Computed values

AMSET (on HSE06's bands) predicts that Ga2GeSe in I-42d (wavelength: 940, thickness: 800, diameter: 10, bias: 2.8, gap: HSE06, bands: hse06) has a mobility of electrons in the photodiode of 2448.5 cm²/(V s) and a mobility of holes in the photodiode of 96.9 cm²/(V s). HSEsol predicts that BaY₂ReN₅ in I4/mcm has a computed band gap of 0.63 eV. r2SCAN, of the electrons alone, at long wavelengths predicts that ScNbO4 in P21212 has a birefringence of 0.114 and a refractive index of 2.323. r2SCAN+rVV10 gives OsPS in P2₁/c a bulk modulus of 212 GPa.